[HSE06 hybrid DFT] LiBiWO6 (P312, #149): calculated VBM–CBM gap = 2.2 eV
[r2SCAN+D4] Hf2N2ICl (Pmmn): calculated VBM–CBM gap = 2.1 eV
[HSE06 hybrid DFT] strontium trisulfide (SrS3) (P-421m, #113): calculated VBM–CBM gap = 2.6 eV
[r2SCAN meta-GGA] NaSrSb (P4/nmm, #129): calculated VBM–CBM gap = 1.4 eV
[HSE06 hybrid DFT] Hg3Te2IBr (C2/m, #12): calculated VBM–CBM gap = 2.1 eV
[DD-r2SCANH with spin-orbit coupling] CsAlTiO4 (F-43m): calculated VBM–CBM gap = 8.0 eV
[HSE06 hybrid DFT] SrAgAs (P63/mmc, #194): calculated VBM–CBM gap = 0.4 eV
[DD-RSH-CAM with spin-orbit coupling] zinc-blende ZnS (F-43m, #216): calculated VBM–CBM gap = 4.0 eV; vs observed: band gap 3.67 eV (sphalerite)
[r2SCAN meta-GGA] half-Heusler NbIrSn: calculated VBM–CBM gap = 0.9 eV
[r2SCAN meta-GGA] K4CO4 (C2/c): calculated VBM–CBM gap = 3.3 eV
[HSE06 hybrid DFT] elpasolite Cs2NaYBr6: calculated VBM–CBM gap = 5.5 eV
[HSE06 hybrid DFT] zinc-blende magnesium selenide: calculated VBM–CBM gap = 3.7 eV; vs observed: band gap 4.05 eV (zinc blende, 300 K)
[r2SCAN meta-GGA] HfHgB (P-3m1): calculated VBM–CBM gap = 0.0 eV
[HSE06 hybrid DFT] LiAlTiO4 (P4122, #91): calculated VBM–CBM gap = 4.7 eV
[r2SCAN meta-GGA] KNdTi2O6 (Amm2, #38) (remark: 4f levels left out): calculated VBM–CBM gap = 2.9 eV
[r2SCAN meta-GGA] β-magnesium pyrophosphate (C2/m, #12): calculated VBM–CBM gap = 6.3 eV